the reaction RuCp2(g) + 5 N2H4(g) → Ru(s) + 10 HCN(g) + 10 H2(g) / ωB97M-V with measured sublimation enthalpies (remark: this method missed its lab check) / ΔrH(298 K): 7.47 eV
reaction 2 MoOF4(g) + 2 NH3(g) → Mo(s) + MoO2F2(g) + N2(g) + 6 HF(g) / ωB97M(2) with measured sublimation enthalpies (remark: the same calculation in ωB97M-V missed its lab check) / ΔrH(298 K): 1.67 eV